Simulation summary

a-Al2O3, reaction Al-O + H2S → Al-SH + H-O of one molecule with one Al-O bond, minimum from a search over such bonds / r2SCAN on r2SCAN+rVV10 geometries (remark: the same calculation in r2SCAN+rVV10 missed its lab check on reaction energies; a learned potential made the glass; the search is unsure in glasses with a metal; the attacked bond doesn't fully break) / ΔE_rxn (vs. free molecule + empty glass, negative = favourable): 0.51 eV